First-principles data

We ran rigid-ion Morse (force field) on SnGeO4 (I4_1md, #109) and found that its mixing energy relative to GeO2 and SnO2 in the P42/mnm structure is 44.59 meV per atom.
When Sn3GeO8 (Immm, #71) is calculated with r2SCAN0, the mixing energy relative to GeO2 and SnO2 in the P42/mnm structure is 38.00 meV per atom.